Simulation summary

RbScCr2O8 [C2/m] by r2SCAN => high-frequency relative permittivity 3.20, ionic dielectric constant 5.67, refractive index n 1.79, optical anisotropy Δn 0.158, optical reflectivity at photon energies below E_g 0.080, electronic polarizability 20.7 Å³ per formula unit
Fe8Co [I4/mmm] by r2SCAN => 1D u_rms(Fe) at 298 K 0.067 Å, 1D u_rms(Co) at 298 K 0.064 Å